cubic Mo (molybdenum) [Im-3m], Ti-Cl complex formed by replacing two Mo atoms with one Ti and one Cl, d = 2.40 Å vs 2.73 Å on the ideal lattice, 1 host neighbor in common, 108-site cell | RPBE on rescaled r2SCAN geometries (remark: the same calculation in r2SCAN missed its lab check on indium's pairs in Cu and Ag) | pair binding energy (positive when binding is favorable): 0.117 eV